formula	case	theory	remark	log₁₀ of the desorption rate coefficient in s⁻¹ at 200 °C	log₁₀ of the desorption rate coefficient in s⁻¹ at 300 °C	log₁₀ of the desorption rate coefficient in s⁻¹ at 400 °C
Al(Me-amd)I2 adsorbed on Al-terminated NiAl(100)	Me-amd: N,N'-dimethylacetamidinate	detailed balance with unit sticking on optB88-vdW//rev-vdW-DF2	the same calculation in rev-vdW-DF2 missed its lab check on binding energies; a bond is so stretched that an adsorbate may be little more than its pieces	-19.1	-12.1	-7.2